r2SCAN+U predicts that tetragonal MnMg<sub>4</sub>O<sub>5</sub> in I4/m has a calculated electronic band gap of 3.24 eV.